DFT results

ordered Ge0.5Si0.5 in P-6m2, no. 187, for T = 300 K by r²SCAN -> median free path ℓ of the phonons that carry heat 800 nm, thermal-conductivity-weighted median phonon group velocity 3.4 km/s, median lifetime of the phonons responsible for heat conduction 220 ps
SrGaAs (strontium gallium arsenide) in Pnma, no. 62, for T = 600 K by r2SCAN+rVV10 -> median free path ℓ of the phonons that carry heat 8.7 nm, thermal-conductivity-weighted median phonon group velocity 2.1 km/s, median lifetime of the phonons responsible for heat conduction 3.9 ps
TiRu7O16 (titanium ruthenium oxide) in Immm, no. 71, for T = 300 K by r²SCAN -> median free path ℓ of the phonons that carry heat 83 nm, thermal-conductivity-weighted median phonon group velocity 4.1 km/s, median lifetime of the phonons responsible for heat conduction 16 ps
Bi2CuPtO6 (bismuth copper platinum oxide) in P2_1/c, no. 14, for T = 600 K by r²SCAN -> median free path ℓ of the phonons that carry heat 21 nm, thermal-conductivity-weighted median phonon group velocity 2.1 km/s, median lifetime of the phonons responsible for heat conduction 9.2 ps
LiNb3O8 (lithium niobium oxide) in Cm, no. 8, for T = 300 K by r²SCAN -> median free path ℓ of the phonons that carry heat 18 nm, thermal-conductivity-weighted median phonon group velocity 3.2 km/s, median lifetime of the phonons responsible for heat conduction 4.8 ps
MgMo2O4 (magnesium molybdenum oxide) in Fd-3m, no. 227, for T = 600 K by r2SCAN+U -> median free path ℓ of the phonons that carry heat 63 nm, thermal-conductivity-weighted median phonon group velocity 3.1 km/s, median lifetime of the phonons responsible for heat conduction 17 ps
PuF5 (plutonium fluoride) in I4/m, no. 87, for T = 300 K by r2SCAN+rVV10 -> median free path ℓ of the phonons that carry heat 8.6 nm, thermal-conductivity-weighted median phonon group velocity 3.1 km/s, median lifetime of the phonons responsible for heat conduction 2.4 ps
Li2BaBe4O6 in P4/ncc, at 300 K by r²SCAN -> median free path ℓ of the phonons that carry heat 32 nm, thermal-conductivity-weighted median phonon group velocity 2.9 km/s, median lifetime of the phonons responsible for heat conduction 10 ps